According to r2SCAN+rVV10, RuO4 adsorbed on a full inhibitor layer of pyridine (bound by pyridine → pyridine*; 2.5 per nm²), less one molecule per cell, on clean ruthenium (0001) surface (1.57 nm² supercell) has a shortest distance from the molecule's O to the surface's Ru of 1.95 Å, a height of the precursor's Ru above the undisturbed layer's top heavy atom of 0.5 Å and a net Bader charge of the adsorbed molecule of -1.47 e.